First-principles data

When Pt_{i} in LiNbO3-type LiTaO3 is calculated with DFT-HSE06 (remark: a lower state may be missing; spin-orbit coupling matters here, and is left out; less sure for a partly filled d or f shell; a charge may not be stable; the host's gap is unsure; this method missed its lab check), the (0/-) level relative to the valence band maximum is 4.91 eV, the (0/-) level's depth below the conduction band minimum is 0.52 eV, the (-/2-) level relative to the valence band maximum is 4.99 eV and the (-/2-) level's depth below the conduction band minimum is 0.44 eV. We ran DFT-PBEsol on the band of the antisymmetric N-H stretch of weakly hydrogen-bonded NH2 bonded to Si (one mode per cell) at the reacting site before the step N-H* + SiCl4 → N-SiCl3* + HCl on β-Si3N4(0001) functionalized with NH2 at 6.0/nm² and NH at 6.0/nm² (1.5 nm² cell) (remark: not checked against measurements; rough, from few k-points) and found that its IR intensity per cell summed over both in-plane directions is 36 km/mol. We ran ωB97M-V/SMD//B3LYP-D4 on the initial intermediate in the rupture of the Si-N bond of Si(NH2)(OH)2-NH2, a molecular model of silicon nitride, by the H2PO4⁻ anion in water (3 further explicit waters, etchant at 1 mol/L, associative path; at this point: adduct) and found that its Si–N(leaving group) Wiberg bond index is 0.44, its IAO charge on the central Si atom is 1.80 e and its IAO partial charge of the leaving nitrogen atom is -0.76 e. When Al on Zr's site next to N on O's site in HfZrO4 (Pc) (polar orthorhombic phase, Hf and Zr in alternate (001) planes, charge +1, spin 1/2, on the O site with 1 Hf and 2 Zr at a mean 2.11 Å, about C1 symmetry) is calculated with DD-PBE0 on HSE06 geometries, the sum of Al atomic spin populations is 0.00 electrons, the sum of Hf atomic spin populations is 0.00 electrons, the sum of N atomic spin populations is 0.81 electrons, the sum of O atomic spin populations is 0.18 electrons and the sum of Zr atomic spin populations is 0.01 electrons. We ran DFT-HSE06 on Ni_{Y} in cubic Y2O3 (Ia-3, #206) (charge -1, spin 1, on the Y site with 6 O at a mean 2.28 Å, about S6 symmetry, nucleus: Ni with 6 O at 2.24 Å, part of the defect and with the most spin) (remark: transition-metal guests' couplings missed their lab check; much of the isotropic part may be the PAW potential's error; the orbital term is left out, and may be large) and found that its ⁶¹Ni isotropic hyperfine coupling constant a_iso is 74.3 MHz. We ran RPBE//r2SCAN+rVV10 on the reaction OH(surface) + HBr(g) → Br(surface) + H2O(g) on GaN(0001), with OH on three in four of the top Ga atoms and H2O on the rest, after replacing 5.7 OH per nm² by Br (1.05 nm² cell) (remark: not checked against measurements; a rebuilt layer, which a real surface needn't reach; the polar slab has an unscreened field; the starting surface has a lower form) and found that its integral reaction energy at this coverage, averaged from zero coverage is -0.59 eV and its mean differential reaction energy over the coverage step from 2.9 per nm² to this coverage is -0.53 eV. When the reaction of the HF2⁻ ion with Si(SiH3)(SnH3)(OH)-H (a cluster model of SiGeSn) in water that breaks the Si-H bond (3 further explicit waters, etchant at 1 mol/L, associative path) is calculated with LC-ωPBE-D3(BJ)/SMD//B3LYP-D4 (remark: this method missed its lab check), the Gibbs energy change ΔG for forming the prereaction complex from the separated reactants at 25 °C is 20.5 kJ mol⁻¹, the G_rel of the 1st TS (forming Si–F bond, 25 °C, zero at separated reactants) is 66.4 kJ mol⁻¹, the Gibbs energy of the addition intermediate at 25 °C measured from the isolated reactants is 37.8 kJ mol⁻¹, the G_rel of the second TS (Si–H bond rupture with H transfer, 25 °C, zero at the isolated reactants) is 63.7 kJ mol⁻¹ and the Gibbs energy ΔG of the post-reactive complex relative to the reactants at infinite separation (25 °C) is -55.2 kJ mol⁻¹. When the decomposition of surface-bound CH3OH to surface-bound CH3O and H on Mo(110) with 4.5 coadsorbed N(CH3)2 per nm² (1.12 nm² cell) is calculated with RPBE//rev-vdW-DF2 (remark: the layer rearranges into a higher form than its reference, and a lower one may exist; the reactant is unbound in this method, so this means little), the transition-state energy relative to the adsorbed reactant is 0.84 eV.